Computed values

## Ti2Br4ICl [Pm]
r2SCAN+D3(BJ) results
remark: doubtful: the cell and its end members may not have kept one structure
energy relative to the composition-weighted average of TiBr2I and TiBr2Cl in their Ama2 forms: -8.839 meV per atom